When Ti2AlGe3 in Amm2, orthorhombic is calculated with r²SCAN, the formation energy is -0.48 eV/atom. When Zr6CoIn2 in P-62m, hexagonal is calculated with r²SCAN, the formation energy is -0.30 eV/atom. We ran r²SCAN on Fe4Co in C2/m, monoclinic and found that its formation energy is -0.10 eV/atom. When MgZn31O16S16 in C2, monoclinic is calculated with r2SCANh, the formation energy is -1.31 eV/atom. When CuAlP2S6 in R3 is calculated with r2SCAN+D4, the formation energy is -0.55 eV/atom. When Ti3InB in Pm-3m, cubic is calculated with r2SCAN+rVV10, the formation energy is -0.48 eV/atom. When Pd2Se3 in Pmmn, orthorhombic is calculated with r²SCAN, the formation energy is -0.34 eV/atom. When AuGaO2 in P63/mmc is calculated with r²SCAN, the formation energy is -1.33 eV/atom. We ran r²SCAN on Bi7Zn16GaV8O48 in P1 and found that its formation energy is -1.93 eV/atom. When Ti2VO4 in C2/m is calculated with r2SCAN+U, the formation energy is -2.84 eV/atom. When Ba2MnRuO6 in C2/m, monoclinic is calculated with HSE, the formation energy is -2.09 eV/atom. We ran r2SCAN+rVV10 on BaSrInSbO6 in F-43m, cubic and found that its formation energy is -2.47 eV/atom. When Ni2TiO4 in P4322, tetragonal is calculated with r²SCAN, the formation energy is -2.03 eV/atom. When ReRu6Ga5 in Cmmm, orthorhombic is calculated with r²SCAN, the formation energy is -0.28 eV/atom. When Mg3BiSb in P3m1, trigonal is calculated with r2SCAN+rVV10, the formation energy is -0.40 eV/atom. We ran r²SCAN on SnTaS2 in P63/mmc, hexagonal and found that its formation energy is -0.94 eV/atom. When TbFe2B2 in I4/mmm is calculated with r²SCAN, the formation energy is -0.35 eV/atom. When Cr2NbO6 in P42/mnm, tetragonal is calculated with r2SCAN+U, the formation energy is -2.51 eV/atom. We ran r2SCAN+rVV10 on La2Ge5 in Cmmm, orthorhombic and found that its formation energy is -0.58 eV/atom. We ran r²SCAN on Ag2ZnGeS4 in I-42m and found that its formation energy is -0.46 eV/atom. Experiment gives Ag2ZnGeS4 (phase not stated) a formation enthalpy of -0.582 eV/atom (298 K). When Sr4UN4 in C2/m is calculated with r2SCAN+rVV10, the formation energy is -1.17 eV/atom. We ran HSE on KNdO2 in R-3m, rhombohedral and found that its formation energy is -2.66 eV/atom. We ran r²SCAN on Sr2Nb5O9 in P4/mmm, tetragonal and found that its formation energy is -2.79 eV/atom. When Cu2Au3 in I4/mmm, tetragonal is calculated with r²SCAN, the formation energy is -0.05 eV/atom.